Compound, Space group, Case, Theory, Remark, Result
amorphous In-Ga oxide (In:Ga = 3:1), -, "O atom (neighbours Ga at 1.96 Å (which has 4 O), Ga at 1.97 Å (4 O), In at 2.17 Å (4 O); 2.24 Å from the defect) at an O vacancy (charge +2; the missing O was bonded to 3 In and 1 Ga; nearest metals Ga at 2.0 Å, In at 2.3 Å, In at 2.7 Å, In at 2.8 Å and In at 3.1 Å)", DFT-r2SCAN, "such values missed their lab check; a learned potential made the glass; the sign means little, as η is near 1", electric quadrupole coupling constant C_Q of the O-17 nucleus 5.03 MHz; EFG tensor asymmetry 0.89
4H-SiC, P63mc, "Cl on C's site next to Ti on Si's site, 4H polytype, charge +1, spin 1, on the quasi-cubic site of C and the quasi-cubic site of Si, about Cs symmetry, nucleus: Si with 4 C at 1.89 to 1.90 Å and 1 Si at 2.62 Å, 5.75 Å from the atom with the most spin, mean of 2 alike", PBEsol on HSE06 geometries, the ground state is unsure; the isotropic part lacks core polarization, isotropic part of the ²⁹Si hyperfine tensor -9.43 MHz; axial spin-dipolar term b of the ²⁹Si A-tensor (A∥ = a_iso + 2b) -0.84 MHz